Calculations on Tl2PuBrCl4 (R-3m, #166) with r²SCAN+rVV10 yield a ⟨V_Bader⟩(Tl) of 32.9 Å³, a ⟨V_Bader⟩(Pu) of 19.9 Å³, a ⟨V_Bader⟩(Br) of 39.0 Å³ and a ⟨V_Bader⟩(Cl) of 29.8 Å³.

With r²SCAN, we obtain for Pd7ZnAs2 (I4/mmm, #139) a ⟨V_Bader⟩(Pd) of 16.8 Å³, a ⟨V_Bader⟩(Zn) of 11.7 Å³ and a ⟨V_Bader⟩(As) of 14.6 Å³.

Calculations on olivine-type magnesium thioaluminate with r²SCAN yield a ⟨V_Bader⟩(Mg) of 5.8 Å³, a ⟨V_Bader⟩(Al) of 4.9 Å³ and a ⟨V_Bader⟩(S) of 29.7 Å³.

Calculations on cubic Mn3B7O13Br boracite with r²SCAN+U yield a ⟨V_Bader⟩(Mn) of 11.4 Å³, a ⟨V_Bader⟩(B) of 1.2 Å³, a ⟨V_Bader⟩(O) of 12.0 Å³ and a ⟨V_Bader⟩(Br) of 32.9 Å³.